Formula	Case	Theory	Remark	Result
gaseous SnCl2Br2	name: dibromodichlorotin	ωB97M-V without VV10//ωB97X-D3(BJ)	-	dipole moment 0.57 D
m-hafnium dioxide	strontium at the hafnium position complexed with carbon at the oxygen position (Sr_Hf–C_O), charge -1, at a 3-fold site of O, C1 symmetry, local vibrational mode: the only one, mainly a stretch of O-C	r2SCAN meta-GGA	its lab check passed, but had no case like this	isotope shift of the harmonic wavenumber (¹³C in place of ¹²C at the defect's C) -24.0 cm-1; isotope shift of the harmonic wavenumber (¹⁸O in place of ¹⁶O at an O 1.48 Å from the defect's C) -10.0 cm-1
two-atom system of uncharged Si and Zr in free space	lowest electronic state found, classical scattering, repulsive part of the potential, vs. center-of-mass energy	scalar-relativistic MP2	not checked against measurements	momentum-transfer cross section (at 100 eV) 3.86 Å²; momentum-transfer cross section (at 300 eV) 2.27 Å²; momentum-transfer cross section (at 1000 eV) 1.08 Å²; momentum-transfer cross section (at 3000 eV) 0.512 Å²
the gas-phase reaction SiCl3OCH3 → SiCl3O + CH3	-	RPBE//PBE0-D3(BJ)	not checked against measurements	reaction enthalpy at 298 K 358.5 kJ/mol
gas-phase dissociative electron attachment e⁻ + SiH3(dmae) → SiH2(dmae)⁻ + H	dmae: 2-dimethylaminoethoxo	r2SCAN-D4//ωB97X-D3(BJ)	not checked against measurements	thermochemical threshold energy at 0 K 2.61 eV
pseudomorphic Mo/Ir(110)	-	DFT (PBEsol)	the same calculation in r2SCAN+rVV10 missed its lab check on wetting	energy per atom to add monolayer 1 from the unstrained bulk metal (negative if it wets) -0.40 eV; energy per atom to add monolayer 2 from the unstrained bulk metal 0.37 eV; energy per atom to add monolayer 3 from the unstrained bulk metal 0.21 eV; change in surface energy from the first monolayer, against the bulk metal -0.62 J/m²; binding energy per atom of the first monolayer against free atoms (positive if bound) 7.52 eV; energy per atom to bury the first monolayer under the substrate's top layer -0.44 eV
the gas-phase reaction Si(tBu)Cl3 → SiCl3 + tBu	-	PBE0-D3(BJ)	-	bond dissociation enthalpy at 298 K 335.7 kJ/mol; reaction entropy at 298 K and 1 bar 211 J/(mol K)
amorphous InGaZnO4 of low density (4.75 g/cm³)	O atom (neighbours Zn at 1.85 Å (which has 3 O), In at 2.08 Å (6 O), In at 2.12 Å (5 O); 2.79 Å from the defect) at interstitial H (charge 0; as H on metal; nearest metals Zn at 1.7 Å, Ga at 2.0 Å, Zn at 3.3 Å, Zn at 3.7 Å and In at 3.7 Å)	LAK on r2SCAN geometries	a learned potential made the glass; the structure isn't a minimum in HSE06; this form is never the stable one in HSE06	isotropic ¹⁷O hyperfine coupling -27.1 MHz; principal ¹⁷O hyperfine value (smallest in size) -7.9 MHz; principal ¹⁷O hyperfine value (middle in size) -8.4 MHz; principal ¹⁷O hyperfine value (largest in size) -65.1 MHz
amorphous In-Ga-O with In:Ga = 1:5	Ga atom (bonded to 4 O; 3.41 Å from the defect) at an O vacancy (charge 0; the missing O was bonded to 3 Ga; nearest metals Ga at 1.5 Å, Ga at 1.6 Å, Ga at 2.3 Å, In at 3.1 Å and Ga at 3.4 Å)	r2SCAN meta-GGA	such values missed their lab check; a learned potential made the glass	quadrupole coupling C_Q of ⁷¹Ga 13.2 MHz; field-gradient asymmetry η 0.73
fourth intermediate in the aqueous cleavage of the Si-O bond of Si(OSiH3)F2-OSiH3 (a cluster model of SiO2) by acid hydrolysis with H3O⁺	3 further explicit waters, etchant at 1 mol/L, associative path; at this point: adduct	B3LYP-D4/C-PCM	-	Si-O distance (bond to the leaving group) 1.641 Å
aqueous conversion of [Ce(HPO4)(H2O)8]⁺ (tricapped trigonal prismatic, doublet, ligand bound by 1 phosphoryl O, protonated at phosphoryl O) to [Ce(HPO4)(H2O)7]⁺ (dodecahedral, doublet, ligand bound by 1 phosphoryl O, protonated at phosphoryl O)	balanced by liquid water; ligand, in any protonation state: phosphate	LC-ωPBE-D3(BJ)/SMD//B3LYP-D4 with no outer waters	not checked against measurements	standard Gibbs energy change at 25 °C -7.5 kJ/mol
the reaction MoO3* → MoO2* + O* on Mo(321)	-	rev-vdW-DF2	this method puts whole depositions too far uphill	reaction energy (each species adsorbed separately) -0.92 eV
SiClN(C(CH₃)(NCH₃))(CH₃)* → SiN(C(CH₃)(NCH₃))(CH₃)* + Cl* on the Ni-terminated δ-Ni₂Si(100) surface (b < a < c)	-	RPBE//rev-vdW-DF2	not checked against measurements; the surface itself rearranges	reaction energy (each species adsorbed separately) -0.29 eV
standard-density a-SiO₂ network prepared by the bond-switch technique	one H2O molecule, at the minimum-energy site of one simulation cell, centre 2.32 Å from the closest atom of the guest-free glass, closest contact H···O = 1.85 Å	PBE0-D3(BJ) on r2SCAN+rVV10 geometries	not checked against measurements; the glass is a bond-switching model	solution energy (from the free gas, negative if bound) -0.52 eV
amorphous In-Zn-O with In:Zn = 5:1	nearest metal to an H on metal at interstitial H (charge -1)	r2SCAN ΔSCF	not checked against measurements; a learned potential made the glass; without the cell's charged background, about 0.2 eV higher per unit of positive charge; some sites include a lasting rearrangement of the glass; most sites probably have a lower form	core-level In 3d binding-energy shift (relative to its element's mean in the defect-free film, mean over 7 sites where that is In) -0.21 eV; core-level In 3d binding-energy shift (relative to its element's mean in the defect-free film, lowest of 7 sites where that is In) -0.77 eV; core-level In 3d binding-energy shift (relative to its element's mean in the defect-free film, highest of 7 sites where that is In) 0.20 eV; core-level In 3d binding-energy shift (relative to its element's mean in the defect-free film, mean over the 3 sites where it's bonded to 4 O and 1 H) -0.30 eV; core-level In 3d binding-energy shift (relative to its element's mean in the defect-free film, mean over the 4 sites where it's bonded to 5 O and 1 H) -0.15 eV
Ga₂O₃ (amorphous)	O atom (bonded to 3 Ga; 2.43 Å from the defect) at interstitial H (charge -1; as H on metal; nearest metals Ga at 1.7 Å, Ga at 1.8 Å, Ga at 2.6 Å, Ga at 3.2 Å and Ga at 3.4 Å)	HSE06 on r2SCAN geometries	such values missed their lab check; a learned potential made the glass; usually not the lowest form at this charge	quadrupole coupling C_Q of ¹⁷O 6.09 MHz